Computed values

RbCr4O8 (I4/m, #87)
functional: DFT (r2SCAN)
magnon stiffness constant D: 213 meV Å²
Aex: 5.4 pJ/m

Ba2YSnO6 (Fm-3m, #225)
functional: DFT (r2SCAN)
magnon stiffness constant D: 708 meV Å²
Aex: 1.8 pJ/m

Ti6Mo2Zn (C2/m)
functional: DFT (r2SCAN)
magnon stiffness constant D: 385 meV Å²
Aex: 3.5 pJ/m

Ti2NbCo3 (Imma)
functional: DFT (r2SCAN)
magnon stiffness constant D: 646 meV Å²
Aex: 12 pJ/m

Cr2ZrTaO8 (Cmmm, #65)
functional: DFT (r2SCAN)
magnon stiffness constant D: 223 meV Å²
Aex: 3.4 pJ/m

BaPd2F11 (I4/mcm, #140)
functional: DFT (r2SCAN)
magnon stiffness constant D: 176 meV Å²
Aex: 0.30 pJ/m

Ca6InO8 (Fm-3m, #225)
functional: DFT (r2SCAN)
magnon stiffness constant D: 615 meV Å²
Aex: 1.1 pJ/m

Ba3Fe2InO9 (P-3m1, #164)
functional: DFT (r2SCAN)
magnon stiffness constant D: 347 meV Å²
Aex: 5.0 pJ/m

SrCaF5 (P4/mmm, #123)
functional: DFT (r2SCAN)
magnon stiffness constant D: 199 meV Å²
Aex: 0.87 pJ/m

ZrNbO4 (I41md, #109)
functional: DFT (r2SCAN)
magnon stiffness constant D: 710 meV Å²
Aex: 3.8 pJ/m

BaPtAsO6 (P312, #149)
functional: DFT (r2SCAN)
magnon stiffness constant D: 87 meV Å²
Aex: 0.27 pJ/m

SrCu3Ru4O12 (Im-3)
functional: DFT (r2SCAN)
magnon stiffness constant D: 382 meV Å²
Aex: 3.7 pJ/m